Calculated properties

Within r2SCAN+rVV10 shifted to the HSE06 gap, AcCa2NaS4 in P2/m is found to have a calculated E_onset − E_g of 0.86 eV, a direct absorption edge (α = 10 μm⁻¹) of 3.98 eV, an α_direct at λ = 589 nm of 0.00 per μm and an ideal solar cell efficiency for a 0.5 μm thick absorber with direct absorption only of 1.4 %.
C10H13NO4 in P-1 was studied in r2SCAN+rVV10 shifted to the HSE06 gap, where its real part of the refractive index at 589 nm with the electric field 45° off the a axis equals 1.53, its n (λ = 589 nm, E along another direction 45° from a) equals 1.76 and its refractive index n for 589 nm light polarised at 32° to the c axis equals 1.83.
C31H26N2O4S2 in P1 was studied in r2SCAN+rVV10, where its electron effective mass along the a axis equals 1.5 mₑ.
CsK2YbP2O8 in P-3m1 was studied in r2SCAN meta-GGA, where its depth of the opposite-spin VBM below the overall VBM equals 0.14 eV and its width of the fully spin-polarized energy window above the CBM equals 4.80 eV.